{"compound": "HNMe2 adsorbed on bare Cu2O(111)", "system": "coverage 0.81 per nm², intact", "method": "RPBE-D3//r2SCAN+rVV10", "adsorption energy (negative if bound) [eV]": -1.88}
{"compound": "bare Si(100), with buckled dimers (p(2×2))", "system": "reaction PCl3 → PCl2* + Cl*, 1.18 nm² cell", "method": "rev-vdW-DF2//r2SCAN+rVV10", "remark": "not checked against measurements", "reaction energy (from the separated reactants to the adsorbed products) [eV]": -2.98}
{"compound": "RuI3 adspecies on the Al termination of RuAl(100)", "method": "RPBE//rev-vdW-DF2", "remark": "the same calculation in rev-vdW-DF2 missed its lab check on binding energies; some starts fell apart, so it may be short-lived", "harmonic free energy of adsorption at 10 Pa (200 °C) [eV]": -2.94, "harmonic free energy of adsorption at 10 Pa (300 °C) [eV]": -2.64, "harmonic free energy of adsorption at 10 Pa (400 °C) [eV]": -2.35}
{"compound": "aqueous half-reaction [MoF(OH)3(H2O)2] + H⁺ + e⁻ ⇌ [MoF(OH)2(H2O)3]", "method": "ωB97M-V/C-PCM//B3LYP-D4 with no outer waters", "remark": "the same calculation in ωB97M-V/SMD missed its lab check", "standard reduction potential vs SHE [V]": -0.36}